First-principles data

AuCu2Sn (Amm2), neutral Au vacancy, 32-atom cell | GGA-PBE | density of states within about 0.4 eV of the Fermi energy 0.318 states/eV per atom
rock-salt indium monophosphide, neutral point defect V_In, 32-atom cell | PBE+D3(BJ) (remark: doubtful) | density of states within about 0.4 eV of the Fermi energy 0.524 states/eV per atom
YBi3Se4 (Pm-3m) | GGA-PBEsol | density of states within about 0.4 eV of the Fermi energy 0.697 states/eV per atom
YNbSi4 (Amm2), neutral point defect V_Nb, 30-atom cell | GGA-PBE | density of states within about 0.4 eV of the Fermi energy 0.320 states/eV per atom
TiTa2NbC4 (P2/m) | GGA-PBEsol | density of states within about 0.4 eV of the Fermi energy 0.321 states/eV per atom
Pd11AuAl18 (P31m) | GGA-PBE | density of states within about 0.4 eV of the Fermi energy 0.236 states/eV per atom
W7Mo (C2/m), neutral point defect V_Mo, 32-atom cell | r²SCAN | density of states within about 0.4 eV of the Fermi energy 0.457 states/eV per atom
Mn2P2As3Br3 (P31m) | vdW-DF-cx | density of states within about 0.4 eV of the Fermi energy 0.238 states/eV per atom | spin polarisation in the vicinity of the Fermi level 23.42 % | max. atomic spin moment ms 4.064 μ_B
TaWN2 (Pmm2), Hf substituting for W, under +1% of biaxial strain in the (010) plane ({11-20} on the underlying hexagonal axes), 25% Hf | LDA | density of states within about 0.4 eV of the Fermi energy 0.267 states/eV per atom
cubic zirconium(III) nitride, neutral point defect B_i, 32-atom cell | GGA-PBEsol | density of states within about 0.4 eV of the Fermi energy 0.287 states/eV per atom
MoGeSi (I4mm), point defect Mn_Mo, 1 in 9 | GGA-PBE | density of states within about 0.4 eV of the Fermi energy 0.236 states/eV per atom | spin polarisation in the vicinity of the Fermi level 15.54 % | net spin magnetic moment per cell 0.786 μ_B | max. atomic spin moment ms 0.818 μ_B
Ta5NbC3N3 (Imm2) | GGA-PBEsol | density of states within about 0.4 eV of the Fermi energy 0.328 states/eV per atom
ZrTi2Ga4 (I4/mmm), point defect Ta_Zr, 1 in 4 | r²SCAN | density of states within about 0.4 eV of the Fermi energy 0.576 states/eV per atom
ZrTi3Si4 (Pm) | r²SCAN | density of states within about 0.4 eV of the Fermi energy 0.363 states/eV per atom
BaCdSnH2 (P3m1), neutral point defect V_Sn, 40-atom cell | PBE+D3 | density of states within about 0.4 eV of the Fermi energy 0.101 states/eV per atom
WMoSi4 (C2/m) | rSCAN | density of states within about 0.4 eV of the Fermi energy 0.096 states/eV per atom
Ru7Rh3 (P-6m2) | GGA-PBEsol | density of states within about 0.4 eV of the Fermi energy 0.995 states/eV per atom
Re2AlB2 (Cmmm) | GGA-PBEsol | density of states within about 0.4 eV of the Fermi energy 0.313 states/eV per atom
Zr2MoW3N6 (Cm) | r²SCAN | density of states within about 0.4 eV of the Fermi energy 0.267 states/eV per atom | ΔE_mix vs. Cmc21 ZrMo2N3 and Cmc21 ZrW2N3 -1.786 meV per atom
alpha-cobalt metal (P63/mmc), point defect Zn_Co, 4.17% Zn | GGA-PBEsol | density of states within about 0.4 eV of the Fermi energy 0.985 states/eV per atom | spin polarisation in the vicinity of the Fermi level -47.23 % | net spin magnetic moment per cell 35.61 μ_B | max. atomic spin moment ms 1.635 μ_B
HfTi4S5Se5 (P3m1), As substituting for S (site 3 of 5), 6.67% As | PBE+D3(BJ) | density of states within about 0.4 eV of the Fermi energy 0.307 states/eV per atom
HfTiSi4 (Amm2), neutral point defect V_Si (site 3 of 4), 30-atom cell | revTPSS | density of states within about 0.4 eV of the Fermi energy 0.297 states/eV per atom
Si2CGe (Pmn21), point defect Al_Si (3-fold site), 25% Al | LDA (remark: doubtful) | density of states within about 0.4 eV of the Fermi energy 0.082 states/eV per atom
MgAu2PbSn2 (R3m), point defect Bi_Pb, 1 in 4 | GGA-PBEsol | density of states within about 0.4 eV of the Fermi energy 0.380 states/eV per atom
CaCuO2 (P4/mmm), In substituting for Cu, 1 in 8 | r²SCAN | density of states within about 0.4 eV of the Fermi energy 0.150 states/eV per atom
WSiGe (Pmmn), point defect Zr_W (next to 4 Ge and 6 Si), 25% Zr | GGA-PBEsol | density of states within about 0.4 eV of the Fermi energy 0.254 states/eV per atom
CoNiGeSi3 (R3m), point defect Al_Ni, 1 in 4 | GGA-PBE | density of states within about 0.4 eV of the Fermi energy 0.331 states/eV per atom
MoReS2Te2 (Imm2), point defect P_S (next to 1 Mo and 2 Re), 12.5% P | GGA-PBEsol | density of states within about 0.4 eV of the Fermi energy 0.456 states/eV per atom
Pt3Si2 (Cmcm) | GGA-PBE | density of states within about 0.4 eV of the Fermi energy 0.339 states/eV per atom
YAuPb (F-43m), neutral Y-on-Pb antisite, 24-atom cell | GGA-PBEsol (remark: doubtful) | density of states within about 0.4 eV of the Fermi energy 0.281 states/eV per atom
TiMoN (I-4m2), under +0.8% of biaxial strain in the (001) plane | RPBE | density of states within about 0.4 eV of the Fermi energy 0.639 states/eV per atom
Ge3Sn (P-4m2), point defect Al_Ge (next to 4 Ge), 8.33% Al | LAK | density of states within about 0.4 eV of the Fermi energy 0.198 states/eV per atom